Calculated properties

When the band of the Hf-O stretch of OH bonded to Hf (mixed with the Zr-O stretch of O bonded to Hf and Zr; one mode per cell) at the reacting site after the step Hf-O-H* + ZrCl4 → Hf-O-ZrCl3* + HCl (earlier: HfCl4 binds at O-H and loses Cl as HCl, then H2O replaces the grafted group's Cl with OH, releasing HCl (three times)) on alpha-cristobalite SiO2 (101) surface carrying 4.9 × 10¹⁴ single silanols/cm² (1.6 nm² cell) is calculated with r2SCAN+rVV10 (remark: not checked against measurements; the product may have lower forms; less sure, as it couples to atoms that were held), the out-of-plane IR intensity per cell is 9.8 km/mol.